First-principles data

YbUO4 (P4/mbm, tetragonal); r2SCAN meta-GGA; net spin moment 0.00 μB per atom